Calculated properties

OH-terminated amorphous SiO2 (4.1 OH nm⁻²), bis(ethylcyclopentadienyl)ruthenium adsorbed on a full inhibitor layer of CF3COOH (bound by CF3COOH + OH* → C2O2F3* + H2O; 3.4 per nm²), less one molecule per cell,, 1.45 nm² of surface per supercell by rev-vdW-DF2//r2SCAN+rVV10 (remark: not checked against measurements; one patch of a glass that a learned potential made; the slab has a lower form) → molecular adsorption energy (negative if bound) -0.72 eV